| compound | system | method | remark | calculated mean energy of the lowest spin-majority V d level within the gap, measured from the valence-band maximum [eV] | calculated bottom of the lowest majority-spin V d level in the gap (above the valence band edge) [eV] | calculated top of the lowest majority-spin V d level in the gap above the valence band edge [eV] | filling of the lowest majority-spin V d level in the gap [%] | share on V of the lowest majority-spin V d level in the gap [%] |
|---|---|---|---|---|---|---|---|---|
| 4H-SiC (space group P6₃mc) with 1.56% of the Si atoms replaced by V (7.6×10²⁰ cm⁻³) | ordered neutral k-site dopants, 4 C neighbors, undoped-host lattice (r2SCAN), site sym. m, w/o SOC | TASK on r2SCAN geometries | not checked against measurements; another form is close in energy, and other methods may prefer it | 1.24 | 1.21 | 1.29 | 100 | 82 |